Q: What does DFT-PBEsol give for PtPdGeSi (Pmn21)?
A: The average volume per atom is 15 Å3/atom.

Task: estimate the DFT-PBEsol result for NbAg (Cmmm).
Answer: DOS near E<sub>F</sub> (about ±0.2 eV) 0.770 states/eV per atom and average electron speed at the Fermi level 5.279 10⁵ m/s

Task: estimate the DFT-PBE result for GeSiCSn (R3m) (-1.2% biaxial strain in the (10-10) plane).
Answer: average volume per atom 19 Å3/atom

Q: What does DFT (LDA) give for BaPd<sub>2</sub>PAs (P4/mmm) (+1% biaxial strain parallel to (001)) (remark: doubtful)?
A: The DOS near E<sub>F</sub> (about ±0.2 eV) is 0.394 states/eV per atom.